Relaxed structures from a DFT study of Li on Ga's site at the threading edge (a-type) dislocation in GaN (P63mc)

They can include metastable forms and reference structures, such as a clean host or a free molecule. Learned potentials proposed many of the starting structures, and made any amorphous part.

The defect in the perfect supercell (Ga335LiN336, charge -2), relaxed in r2SCAN:
672
Lattice="17.5099 -19.2996 0 20.6935 19.2996 0 0 0 10.3674" pbc="T T T"
Ga 15.916 -3.678 -0.001
Ga 19.101 -3.678 0
Ga 22.285 -3.677 0
Ga 25.47 -3.675 -0.001
Ga 14.324 -0.92 0
Ga 17.509 -0.92 0
Ga 20.693 -0.92 0.001
Ga 23.878 -0.919 0
Ga 12.733 1.838 -0.001
Ga 15.917 1.838 0.001
Ga 19.101 1.838 0.001
Ga 22.285 1.838 0.001
Ga 25.469 1.838 -0.001
Ga 14.324 4.595 0
Ga 17.509 4.596 0.001
Ga 20.693 4.596 0.001
Ga 23.878 4.596 0
Ga 12.732 7.352 -0.001
Ga 15.917 7.353 0
Ga 19.101 7.354 0
Ga 22.285 7.354 -0.001
N 15.913 -14.697 1.936
N 19.105 -14.697 1.936
N 22.29 -14.701 1.942
N 11.139 -11.945 1.948
N 14.321 -11.941 1.946
N 17.509 -11.943 1.94
N 20.698 -11.941 1.946
N 23.88 -11.944 1.949
N 12.731 -9.186 1.95
N 15.917 -9.188 1.948
N 19.102 -9.187 1.948
N 6.368 -3.677 1.948
N 31.834 -3.677 1.948
N 1.595 -0.926 1.936
N 4.778 -0.92 1.94
N 7.96 -0.919 1.948
N 30.241 -0.919 1.948
N 33.424 -0.92 1.94
N 36.607 -0.926 1.936
N 3.191 1.839 1.936
N 6.374 1.84 1.946
N 31.828 1.839 1.946
N 35.011 1.839 1.936
N 7.962 4.597 1.949
N 30.24 4.597 1.948
N 33.422 4.599 1.942
N 19.1 12.862 1.949
N 22.285 12.862 1.948
N 25.469 12.863 1.95
N 17.506 15.617 1.946
N 20.693 15.618 1.942
N 23.879 15.617 1.946
N 17.509 -17.461 2.006
N 9.549 -9.189 1.951
N 22.287 -9.186 1.95
N 25.47 -9.188 1.952
N 7.958 -6.433 1.95
N 11.141 -6.431 1.951
N 14.325 -6.431 1.951
N 17.509 -6.432 1.951
N 20.693 -6.431 1.952
N 23.878 -6.431 1.952
N 27.06 -6.432 1.952
N 30.243 -6.434 1.952
N 9.551 -3.675 1.95
N 12.734 -3.675 1.952
N 15.918 -3.675 1.953
N 19.101 -3.675 1.953
N 22.285 -3.675 1.953
N 25.468 -3.675 1.953
N 28.651 -3.676 1.951
N 11.143 -0.919 1.952
N 14.326 -0.919 1.953
N 17.509 -0.919 1.954
N 20.692 -0.919 1.954
N 23.876 -0.919 1.954
N 27.059 -0.919 1.952
N 9.555 1.839 1.95
N 12.736 1.838 1.953
N 15.918 1.838 1.954
N 19.101 1.838 1.954
N 22.284 1.838 1.954
N 25.466 1.838 1.953
N 28.648 1.839 1.95
N 11.144 4.596 1.952
N 14.327 4.595 1.954
N 17.509 4.594 1.954
N 20.692 4.594 1.954
N 23.875 4.595 1.953
N 27.058 4.595 1.952
N 9.553 7.354 1.951
N 12.735 7.352 1.953
N 15.918 7.351 1.953
N 19.101 7.351 1.953
N 22.284 7.351 1.953
N 25.467 7.352 1.952
N 28.65 7.353 1.951
N 11.143 10.11 1.952
N 14.325 10.108 1.953
N 17.509 10.107 1.952
N 20.692 10.107 1.952
N 23.876 10.107 1.951
N 27.06 10.108 1.951
N 15.916 12.863 1.95
Ga 17.509 -15.664 2.549
Ga 1.556 0.94 2.549
Ga 36.646 0.94 2.549
Ga 14.339 -15.631 2.567
Ga 20.679 -15.631 2.567
Ga 12.739 -12.872 2.583
Ga 15.92 -12.88 2.574
Ga 19.098 -12.881 2.574
Ga 22.279 -12.872 2.583
Ga 11.143 -10.112 2.588
Ga 14.326 -10.115 2.586
Ga 17.509 -10.12 2.583
Ga 20.691 -10.115 2.587
Ga 23.875 -10.112 2.588
Ga 27.059 -10.11 2.59
Ga 9.549 -7.352 2.589
Ga 12.733 -7.354 2.589
Ga 15.917 -7.358 2.588
Ga 19.1 -7.358 2.589
Ga 22.285 -7.354 2.59
Ga 25.469 -7.353 2.591
Ga 28.654 -7.351 2.59
Ga 4.77 -4.591 2.586
Ga 7.954 -4.592 2.588
Ga 11.139 -4.595 2.59
Ga 14.324 -4.597 2.591
Ga 17.508 -4.598 2.591
Ga 20.693 -4.598 2.591
Ga 23.878 -4.595 2.591
Ga 27.063 -4.594 2.591
Ga 30.248 -4.592 2.589
Ga 3.172 -1.828 2.574
Ga 6.357 -1.832 2.583
Ga 9.544 -1.836 2.588
Ga 12.731 -1.838 2.591
Ga 15.916 -1.84 2.592
Ga 19.101 -1.84 2.592
Ga 22.286 -1.839 2.592
Ga 25.471 -1.837 2.591
Ga 28.658 -1.835 2.589
Ga 31.845 -1.832 2.583
Ga 35.031 -1.828 2.574
Ga 4.76 0.924 2.574
Ga 7.952 0.921 2.587
Ga 11.139 0.919 2.59
Ga 14.324 0.919 2.592
Ga 17.509 0.918 2.593
Ga 20.693 0.919 2.593
Ga 23.878 0.919 2.592
Ga 27.063 0.92 2.59
Ga 30.25 0.921 2.587
Ga 33.442 0.924 2.574
Ga 6.358 3.675 2.583
Ga 9.546 3.676 2.588
Ga 12.732 3.676 2.591
Ga 15.917 3.676 2.592
Ga 19.101 3.676 2.593
Ga 22.285 3.677 2.592
Ga 25.47 3.677 2.591
Ga 28.656 3.677 2.588
Ga 31.844 3.675 2.583
Ga 7.955 6.432 2.588
Ga 11.14 6.433 2.59
Ga 14.325 6.434 2.592
Ga 17.509 6.434 2.592
Ga 20.693 6.434 2.592
Ga 23.877 6.434 2.591
Ga 27.062 6.434 2.59
Ga 30.247 6.432 2.587
Ga 12.734 9.191 2.591
Ga 15.918 9.192 2.591
Ga 19.102 9.193 2.591
Ga 22.285 9.193 2.59
Ga 25.468 9.192 2.59
Ga 28.653 9.19 2.589
Ga 14.327 11.95 2.59
Ga 27.059 11.949 2.589
Ga 17.511 11.951 2.588
Ga 20.693 11.952 2.588
Ga 23.875 11.951 2.588
Ga 15.922 14.709 2.587
Ga 19.104 14.713 2.583
Ga 22.282 14.713 2.583
Ga 20.693 17.477 2.567
N 14.322 -15.621 4.524
N 17.509 -15.608 4.53
N 20.696 -15.621 4.524
N 12.731 -12.864 4.537
N 15.915 -12.859 4.53
N 19.103 -12.859 4.53
N 22.287 -12.864 4.537
N 11.14 -10.108 4.541
N 14.324 -10.105 4.54
N 17.509 -10.106 4.538
N 20.695 -10.105 4.54
N 23.878 -10.107 4.542
N 27.061 -10.108 4.544
N 9.549 -7.351 4.543
N 15.917 -7.35 4.542
N 19.101 -7.35 4.542
N 25.469 -7.351 4.544
N 28.652 -7.352 4.544
N 12.733 -7.35 4.543
N 22.286 -7.35 4.543
N 4.776 -4.598 4.54
N 7.959 -4.595 4.542
N 11.142 -4.594 4.543
N 14.325 -4.594 4.544
N 17.509 -4.594 4.544
N 20.693 -4.594 4.545
N 23.877 -4.594 4.545
N 27.06 -4.594 4.544
N 30.243 -4.596 4.542
N 3.187 -1.843 4.53
N 6.368 -1.839 4.538
N 9.551 -1.837 4.542
N 12.734 -1.837 4.544
N 15.918 -1.838 4.545
N 19.101 -1.838 4.546
N 22.284 -1.837 4.546
N 25.468 -1.837 4.545
N 28.651 -1.838 4.542
N 31.834 -1.839 4.538
N 35.014 -1.843 4.53
N 1.604 0.912 4.53
N 4.782 0.918 4.53
N 7.962 0.92 4.54
N 11.144 0.919 4.543
N 14.327 0.919 4.545
N 17.509 0.919 4.546
N 20.692 0.919 4.546
N 23.875 0.919 4.545
N 27.058 0.919 4.544
N 30.24 0.919 4.54
N 33.42 0.918 4.53
N 36.598 0.912 4.53
N 6.37 3.678 4.537
N 9.552 3.677 4.542
N 12.735 3.676 4.545
N 15.918 3.676 4.546
N 19.101 3.676 4.546
N 22.284 3.676 4.546
N 25.467 3.676 4.545
N 28.65 3.677 4.542
N 31.832 3.677 4.537
N 7.96 6.435 4.541
N 11.143 6.434 4.544
N 14.326 6.433 4.545
N 17.509 6.432 4.546
N 20.692 6.432 4.545
N 23.875 6.433 4.545
N 27.059 6.433 4.543
N 30.242 6.434 4.541
N 12.734 9.19 4.545
N 15.917 9.189 4.545
N 19.101 9.189 4.544
N 22.284 9.189 4.544
N 25.468 9.189 4.543
N 28.651 9.19 4.543
N 14.325 11.946 4.543
N 17.509 11.945 4.542
N 20.693 11.945 4.541
N 23.876 11.945 4.542
N 27.06 11.946 4.542
N 15.915 14.701 4.54
N 19.1 14.701 4.537
N 22.285 14.701 4.537
N 20.693 17.458 4.524
Ga 17.509 -17.461 5.152
Ga 15.925 -14.712 5.168
Ga 19.093 -14.712 5.168
Ga 22.273 -14.711 5.173
Ga 11.147 -11.951 5.178
Ga 14.331 -11.954 5.176
Ga 17.509 -11.958 5.174
Ga 20.687 -11.954 5.176
Ga 23.871 -11.951 5.179
Ga 9.552 -9.191 5.181
Ga 12.736 -9.193 5.18
Ga 15.918 -9.197 5.179
Ga 19.099 -9.197 5.179
Ga 22.282 -9.194 5.181
Ga 25.466 -9.192 5.182
Ga 7.957 -6.431 5.181
Ga 11.141 -6.433 5.181
Ga 14.325 -6.436 5.181
Ga 17.509 -6.437 5.181
Ga 20.692 -6.437 5.182
Ga 23.876 -6.434 5.183
Ga 27.061 -6.433 5.182
Ga 30.246 -6.43 5.182
Ga 6.362 -3.671 5.178
Ga 9.547 -3.675 5.181
Ga 12.732 -3.677 5.182
Ga 15.916 -3.678 5.183
Ga 19.101 -3.678 5.183
Ga 22.285 -3.677 5.183
Ga 25.47 -3.676 5.183
Ga 28.655 -3.674 5.181
Ga 31.841 -3.671 5.179
Ga 1.588 -0.908 5.168
Ga 4.765 -0.913 5.174
Ga 7.952 -0.917 5.179
Ga 11.138 -0.919 5.182
Ga 14.324 -0.92 5.183
Ga 17.509 -0.92 5.184
Ga 20.693 -0.92 5.184
Ga 23.878 -0.919 5.184
Ga 27.064 -0.918 5.182
Ga 30.251 -0.917 5.179
Ga 33.437 -0.913 5.174
Ga 36.614 -0.908 5.168
Ga 3.172 1.836 5.168
Ga 6.357 1.837 5.176
Ga 9.545 1.838 5.181
Ga 12.731 1.838 5.183
Ga 15.916 1.838 5.184
Ga 19.101 1.838 5.185
Ga 22.285 1.838 5.184
Ga 25.471 1.838 5.183
Ga 28.657 1.838 5.181
Ga 31.845 1.837 5.176
Ga 35.03 1.836 5.168
Ga 7.951 4.593 5.179
Ga 11.138 4.594 5.182
Ga 14.324 4.595 5.184
Ga 17.509 4.596 5.184
Ga 20.693 4.596 5.184
Ga 23.878 4.596 5.184
Ga 27.064 4.595 5.182
Ga 30.251 4.593 5.179
Ga 33.439 4.589 5.173
Ga 9.547 7.351 5.181
Ga 12.732 7.352 5.183
Ga 15.917 7.354 5.184
Ga 19.101 7.354 5.184
Ga 22.285 7.354 5.183
Ga 25.47 7.353 5.182
Ga 28.655 7.352 5.181
Ga 11.141 10.11 5.183
Ga 14.326 10.111 5.183
Ga 17.51 10.113 5.182
Ga 20.693 10.114 5.182
Ga 23.877 10.113 5.181
Ga 27.061 10.111 5.181
Ga 15.919 12.871 5.181
Ga 19.102 12.874 5.179
Ga 22.284 12.874 5.179
Ga 25.467 12.87 5.18
Ga 17.513 15.632 5.176
Ga 20.693 15.637 5.173
Ga 23.873 15.632 5.176
N 17.509 -17.461 7.102
N 15.908 -14.7 7.111
N 19.11 -14.7 7.111
N 22.291 -14.7 7.125
N 11.139 -11.945 7.132
N 14.323 -11.943 7.127
N 17.509 -11.947 7.127
N 20.695 -11.943 7.128
N 23.88 -11.944 7.132
N 9.549 -9.189 7.134
N 12.732 -9.187 7.133
N 15.917 -9.189 7.132
N 19.101 -9.189 7.132
N 22.287 -9.187 7.133
N 25.47 -9.188 7.135
N 7.958 -6.433 7.134
N 11.141 -6.431 7.135
N 14.326 -6.432 7.135
N 17.509 -6.432 7.135
N 20.693 -6.432 7.136
N 23.877 -6.431 7.136
N 27.061 -6.432 7.136
N 30.243 -6.433 7.135
N 6.367 -3.676 7.132
N 9.55 -3.675 7.134
N 12.734 -3.675 7.136
N 15.918 -3.675 7.136
N 19.101 -3.675 7.137
N 22.285 -3.675 7.137
N 25.468 -3.675 7.136
N 28.651 -3.676 7.135
N 31.835 -3.676 7.132
N 1.59 -0.928 7.111
N 4.774 -0.918 7.127
N 7.959 -0.919 7.132
N 11.143 -0.919 7.135
N 14.326 -0.919 7.137
N 17.509 -0.919 7.138
N 20.693 -0.919 7.138
N 23.876 -0.919 7.137
N 27.059 -0.919 7.136
N 30.243 -0.919 7.132
N 33.428 -0.918 7.127
N 36.612 -0.929 7.111
N 3.191 1.845 7.111
N 6.371 1.839 7.128
N 9.553 1.839 7.133
N 12.736 1.838 7.136
N 15.918 1.838 7.138
N 19.101 1.838 7.138
N 22.284 1.838 7.138
N 25.466 1.838 7.136
N 28.649 1.839 7.133
N 31.831 1.839 7.128
N 35.011 1.845 7.111
N 7.962 4.597 7.132
N 11.144 4.596 7.136
N 14.327 4.595 7.137
N 17.509 4.595 7.138
N 20.692 4.594 7.138
N 23.875 4.595 7.137
N 27.058 4.595 7.135
N 30.24 4.596 7.132
N 33.421 4.599 7.125
N 9.552 7.354 7.135
N 12.735 7.352 7.136
N 15.918 7.351 7.137
N 19.101 7.351 7.137
N 22.284 7.351 7.136
N 25.467 7.352 7.136
N 28.65 7.353 7.134
N 11.143 10.11 7.136
N 14.325 10.108 7.136
N 17.509 10.107 7.136
N 20.692 10.107 7.135
N 23.876 10.107 7.135
N 27.06 10.109 7.135
N 15.916 12.864 7.133
N 19.1 12.863 7.132
N 22.285 12.863 7.132
N 25.469 12.864 7.133
N 17.508 15.62 7.128
N 20.693 15.617 7.125
N 23.878 15.62 7.127
Ga 14.336 -15.629 7.765
Ga 17.509 -15.636 7.797
Ga 20.682 -15.629 7.765
Ga 12.739 -12.871 7.768
Ga 15.919 -12.884 7.773
Ga 19.099 -12.884 7.773
Ga 22.279 -12.872 7.768
Ga 11.143 -10.111 7.772
Ga 14.326 -10.116 7.771
Ga 17.509 -10.122 7.77
Ga 20.691 -10.117 7.771
Ga 23.874 -10.112 7.772
Ga 27.059 -10.11 7.774
Ga 9.549 -7.352 7.773
Ga 12.733 -7.354 7.773
Ga 15.917 -7.358 7.773
Ga 19.1 -7.358 7.773
Ga 22.284 -7.355 7.774
Ga 25.469 -7.353 7.774
Ga 28.654 -7.351 7.774
Ga 4.769 -4.59 7.771
Ga 7.953 -4.592 7.772
Ga 11.139 -4.595 7.773
Ga 14.324 -4.597 7.774
Ga 17.509 -4.599 7.775
Ga 20.693 -4.598 7.775
Ga 23.878 -4.596 7.775
Ga 27.063 -4.594 7.774
Ga 30.249 -4.591 7.773
Ga 3.168 -1.827 7.773
Ga 6.355 -1.832 7.77
Ga 9.544 -1.836 7.773
Ga 12.731 -1.838 7.775
Ga 15.916 -1.84 7.776
Ga 19.101 -1.84 7.776
Ga 22.286 -1.839 7.776
Ga 25.471 -1.837 7.775
Ga 28.658 -1.835 7.773
Ga 31.847 -1.831 7.77
Ga 35.034 -1.827 7.773
Ga 1.579 0.926 7.798
Ga 4.758 0.927 7.773
Ga 7.95 0.921 7.771
Ga 11.138 0.919 7.774
Ga 14.324 0.919 7.776
Ga 17.509 0.918 7.776
Ga 20.693 0.918 7.776
Ga 23.878 0.919 7.776
Ga 27.064 0.92 7.774
Ga 30.252 0.922 7.771
Ga 33.444 0.927 7.773
Ga 36.623 0.926 7.797
Ga 6.359 3.675 7.768
Ga 9.546 3.676 7.772
Ga 12.732 3.676 7.775
Ga 15.916 3.676 7.776
Ga 19.101 3.676 7.776
Ga 22.285 3.677 7.776
Ga 25.47 3.677 7.775
Ga 28.656 3.676 7.772
Ga 31.843 3.675 7.768
Ga 7.955 6.431 7.771
Ga 11.14 6.433 7.774
Ga 14.325 6.434 7.775
Ga 17.509 6.434 7.776
Ga 20.693 6.434 7.775
Ga 23.877 6.434 7.775
Ga 27.062 6.434 7.774
Ga 30.247 6.432 7.771
Ga 12.734 9.191 7.775
Ga 15.918 9.192 7.775
Ga 19.101 9.193 7.774
Ga 22.285 9.193 7.774
Ga 25.468 9.192 7.774
Ga 28.653 9.19 7.773
Ga 27.058 11.949 7.772
Ga 14.328 11.95 7.774
Ga 17.511 11.952 7.772
Ga 20.693 11.952 7.771
Ga 23.875 11.951 7.772
Ga 15.923 14.71 7.771
Ga 19.103 14.713 7.768
Ga 22.283 14.712 7.768
Ga 20.693 17.474 7.765
N 14.317 -15.618 9.713
N 20.701 -15.618 9.713
N 17.509 -15.534 9.68
N 12.727 -12.862 9.721
N 22.292 -12.861 9.721
N 15.901 -12.844 9.72
N 19.117 -12.844 9.72
N 11.139 -10.106 9.725
N 14.319 -10.099 9.723
N 17.509 -10.104 9.722
N 20.699 -10.099 9.723
N 23.88 -10.106 9.726
N 27.062 -10.108 9.727
N 9.549 -7.351 9.726
N 25.47 -7.35 9.728
N 28.652 -7.352 9.728
N 12.731 -7.347 9.726
N 15.917 -7.349 9.726
N 19.102 -7.349 9.726
N 22.287 -7.347 9.727
N 4.78 -4.605 9.723
N 7.959 -4.596 9.725
N 11.142 -4.593 9.727
N 14.325 -4.593 9.728
N 17.509 -4.594 9.728
N 20.693 -4.593 9.728
N 23.877 -4.593 9.728
N 27.06 -4.594 9.728
N 30.242 -4.596 9.726
N 3.193 -1.862 9.72
N 35.008 -1.863 9.72
N 6.37 -1.84 9.722
N 9.552 -1.837 9.726
N 12.735 -1.837 9.728
N 15.918 -1.837 9.729
N 19.101 -1.837 9.729
N 22.284 -1.837 9.729
N 25.467 -1.837 9.728
N 28.65 -1.838 9.726
N 31.831 -1.84 9.723
N 1.668 0.875 9.68
N 4.801 0.923 9.72
N 7.97 0.92 9.723
N 11.147 0.919 9.727
N 14.328 0.919 9.729
N 17.51 0.919 9.73
N 20.692 0.919 9.73
N 23.874 0.919 9.729
N 27.055 0.919 9.727
N 30.232 0.92 9.723
N 33.4 0.923 9.72
N 36.534 0.875 9.68
N 6.374 3.681 9.721
N 9.555 3.678 9.726
N 12.736 3.676 9.728
N 15.918 3.676 9.729
N 19.101 3.675 9.73
N 22.283 3.675 9.729
N 25.466 3.676 9.728
N 28.647 3.677 9.726
N 31.828 3.68 9.721
N 7.963 6.436 9.725
N 11.144 6.434 9.727
N 14.326 6.433 9.729
N 17.509 6.432 9.729
N 20.692 6.432 9.729
N 23.875 6.432 9.728
N 27.058 6.433 9.727
N 30.239 6.435 9.724
N 12.734 9.189 9.728
N 15.917 9.188 9.728
N 19.101 9.187 9.728
N 22.284 9.188 9.727
N 25.468 9.189 9.727
N 28.65 9.19 9.726
N 14.323 11.943 9.727
N 17.508 11.943 9.726
N 20.692 11.942 9.725
N 23.877 11.943 9.725
N 27.061 11.944 9.726
N 15.912 14.694 9.723
N 19.101 14.696 9.721
N 22.285 14.696 9.721
N 20.693 17.452 9.713
Li 17.509 -17.461 10.336
Ga 15.951 -14.731 10.34
Ga 19.068 -14.731 10.34
Ga 1.585 -0.876 10.34
Ga 36.618 -0.876 10.34
Ga 3.143 1.823 10.34
Ga 35.059 1.823 10.34
Ga 22.271 -14.712 10.355
Ga 11.145 -11.95 10.362
Ga 17.509 -11.964 10.35
Ga 23.873 -11.95 10.362
Ga 14.326 -11.949 10.359
Ga 20.691 -11.949 10.359
Ga 9.551 -9.19 10.364
Ga 12.733 -9.19 10.363
Ga 15.918 -9.197 10.361
Ga 19.1 -9.197 10.361
Ga 22.284 -9.191 10.364
Ga 25.467 -9.191 10.365
Ga 7.957 -6.431 10.364
Ga 11.14 -6.432 10.365
Ga 14.325 -6.436 10.365
Ga 17.509 -6.437 10.365
Ga 20.692 -6.436 10.365
Ga 23.877 -6.433 10.366
Ga 27.061 -6.432 10.366
Ga 30.246 -6.431 10.365
Ga 6.361 -3.672 10.361
Ga 9.546 -3.674 10.364
Ga 12.732 -3.677 10.366
Ga 28.656 -3.674 10.365
Ga 31.841 -3.671 10.361
Ga 4.76 -0.91 10.35
Ga 7.951 -0.916 10.361
Ga 11.139 -0.919 10.365
Ga 27.064 -0.918 10.365
Ga 30.251 -0.916 10.361
Ga 33.442 -0.91 10.35
Ga 6.363 1.839 10.359
Ga 9.549 1.838 10.364
Ga 28.653 1.839 10.364
Ga 31.839 1.839 10.359
Ga 7.953 4.594 10.362
Ga 11.139 4.595 10.366
Ga 27.062 4.595 10.365
Ga 30.249 4.595 10.362
Ga 33.441 4.588 10.355
Ga 9.548 7.352 10.365
Ga 25.469 7.353 10.366
Ga 28.654 7.352 10.365
Ga 11.142 10.11 10.366
Ga 14.325 10.11 10.366
Ga 17.51 10.112 10.366
Ga 20.693 10.112 10.365
Ga 23.877 10.112 10.365
Ga 27.061 10.11 10.365
Ga 15.918 12.867 10.364
Ga 19.103 12.872 10.362
Ga 22.284 12.872 10.362
Ga 25.468 12.867 10.363
Ga 17.511 15.626 10.359
Ga 20.693 15.639 10.355
Ga 23.875 15.626 10.359
